Calculated properties

Σ11 (113)[1-10] symmetric tilt grain boundary in rock-salt TiN by RPBE (remark: not checked against measurements) -> work of separation per unit area 2.03 J m-2
H-covered Si(110), reaction SiH4(g) + H* → SiH3* + H2(g) (exchange with a surface group; the molecule's Si atom gives one of its own H atoms to the leaving group, and takes the surface's) at a surface Si atom, surface supercell of 1.25 nm² by RPBE//r2SCAN+rVV10 (remark: not checked against measurements) -> E_ads before reaction (negative = bound) 0.08 eV, reaction energy from separated reactants to separated products 0.19 eV, ΔE_rxn from the separated reactants to the adsorbed products, prior to desorption 0.19 eV, energy required to desorb the gaseous product 0.00 eV
Mo-doped polar orthorhombic (Pca2_1) HfO₂ with Mo on 6.25% of the cation sites and compensating vacancies on 3.12% of the cation sites, fully relaxed Hf₂₉Mo₂O₆₄ supercell, one special quasi-random structure by DFT-PBEsol (remark: not checked against measurements) -> lattice constant a 5.233 Å, b lattice parameter 4.998 Å, lattice constant c 5.032 Å
amorphous Al₂O₃ film on amorphous InGaZn₄O₇, O atom (bonded to 1 Si at 1.65 Å, 1 Ga at 1.90 Å and 1 Zn at 2.17 Å; bonded to the added Si; 3.9 Å into the amorphous InGaZn4O7 from the interface) at Si on Zn's site with added H (charge +1; 2.6 Å into the amorphous InGaZn4O7 from the interface) in a stack by HSE06 ΔSCF (remark: atoms' shifts narrowly missed their lab check; one small model of the interface; includes a wider rearrangement of the stack) -> defect-induced shift in the O 1s binding energy of the same atom 2.13 eV
zinc-blende GaP (F4̄3m, No. 216), Ga monovacancy, charge -2, spin 1/2, about C3v symmetry, nucleus: Ga with 4 P at 2.33 to 2.40 Å, 5.8 Å from the atom with the most spin, mean of 3 alike by DD-PBE0 on HSE06 geometries (remark: the isotropic part lacks core polarization) -> isotropic hf interaction constant a of ⁶⁹Ga 29.2 MHz, dipolar hyperfine coupling T(⁶⁹Ga) (A∥ = A_iso + 2T) 3.94 MHz
amorphous Al₂O₃ with a surface OH density of 7.2 nm⁻², surface O atom (bonded to 3 Al; accepting an H bond from O; 2.9 Å below the adsorbate-free surface's top heavy atom) beside intact adsorbed TiBr4, adsorbate coverage of 0.90 per nm² by r2SCAN on r2SCAN+rVV10 geometries (remark: one small patch, and a learned potential made the glass; the surface is metastable, as it has a lower form; partly dissociated, with a bond stretched by over 18%; a bond of the surface opens) -> initial-state Bader charge of O (no core hole) -1.64 e, Bader charge of O with the core hole (hole charge included) -0.94 e
MeCHO adsorbed on Si0.5Ge0.5(100)-(2×1), with one H on each dimer atom, molecular adsorbate, areal density 0.82 nm⁻² by r2SCAN+rVV10 (remark: one random arrangement of the alloy; at best metastable, as a reacted form is lower in r2SCAN+rVV10) -> closest nonbonded contact between adsorbate O and surface Ge 3.13 Å, largest change in C–O bond distance upon adsorption 0.006 Å, largest C-C bond length change upon adsorption -0.004 Å, largest change in C–H bond distance upon adsorption -0.003 Å
C (Fd-3m), vacancy of C next to interstitial H, charge -1, spin 1, about C3v symmetry, nucleus: C with 4 C at 1.49 to 1.55 Å, 1.49 Å from the atom with the most spin, mean of 3 alike by DFT-HSE06 -> isotropic HFCC for ¹³C -10.0 MHz, dipolar part of the ¹³C hyperfine interaction, (A∥ − A_iso)/2 0.63 MHz, integrated spin magnetization in the atom's Voronoi volume -0.007 electrons, s contribution to the site's PAW-sphere spin magnetisation -0.003 electrons, p-orbital spin population in the atom's PAW sphere -0.013 electrons
bare RuAl(110), Cl atom (bonded to Mo, and to Al and 2 Ru of the surface) of intact adsorbed MoO2Cl2, coverage 1.00 per nm² by r2SCAN on r2SCAN+rVV10 geometries (remark: partly dissociated, with a bond stretched by over 18%; at best metastable, as a reacted form is lower) -> initial-state Bader charge of Cl (no core hole) -0.67 e, Bader charge of Cl with the core hole (hole charge included) -0.12 e, adsorbate's uptake of Bader electrons in response to core ionisation (overstates the charge transfer) 0.60
tetragonal (P42/nmc) HfO₂ doped with 6.25 at.% Te (cation basis), fully relaxed Hf₃₀Te₂O₆₄ supercell, one special quasi-random structure by DFT (LDA) (remark: not checked against measurements; the tetragonal cell is distorted, and is tetragonal only on average) -> average ion-clamped dielectric constant ε_∞ 5.33
wurtzite AlN (P63mc), interstitial Mn by DFT-r2SCAN (remark: this charge state isn't settled) -> Bader charge of the Mn atom in charge state +2 0.80 e, Bader charge of the Mn atom in charge state 0 -0.16 e
LaSi₂ (I4₁/amd, No. 141), interstitial La by DFT-PBEsol (remark: not checked against measurements; its lowest form is La on Si's site plus Si interstitial) -> effective energy of formation of the defect at 300 °C, stoichiometric crystal 6.99 eV, binding energy of the complex (La on Si's site and Si interstitial, positive means attraction) 1.21 eV
gaseous GeH(CF3), name: hydrido(trifluoromethyl)germanium by binary-encounter-Bethe (BEB) theory on Hartree-Fock orbitals with an ωB97M-V threshold (remark: not checked against measurements) -> electron-impact TICS at 70 eV 7.49 Å², electron-impact TICS at 100 eV 7.67 Å², electron-impact TICS at 200 eV 6.62 Å², electron-impact TICS at 500 eV 4.20 Å², electron-impact TICS at 1000 eV 2.63 Å²
Al₀.₆₇Sc₀.₃₃N:Ga (16.7 cat%), layered hexagonal structure with the layers fixed flat, film constrained in plane to the (0001) net of the wurtzite phase, equibiaxial strain +1%, alloy modeled by one Al₂₄Sc₁₆Ga₈N₄₈ SQS by DFT-r2SCAN (remark: not checked against measurements) -> energy referenced to the wurtzite film 217.1 meV per formula unit
reaction of the silicon oxynitride model cluster Si(OSiH₃)(NH₂)₂-NHSiH₃ with aqueous HF₂⁻ to break the Si–N bond, microsolvated by 3 extra waters, 1 mol/L etchant, associative route by ωB97M-V/C-PCM//B3LYP-D4 (remark: this method missed its lab check) -> ΔG of the product complex vs. separated reactants (25 °C) -37.8 kJ mol⁻¹
wz-CoO(0001) with 5.7 bridging OH nm⁻², as a model of the native oxide on cobalt, reaction OH* + BuPO3H2 → O2P(OH)Bu* + H2O (BuPO3H2 = butylphosphonic acid), in-plane cell area 1.40 nm², pressure of the gas 10 Pa by transition-state theory on r2SCAN+rVV10 (remark: this method missed its lab check on sticking probabilities; an upper limit; no saddle was found; with estimated vibrations) -> log10 of the probability of reaction per gas-surface collision at 250 °C 0.0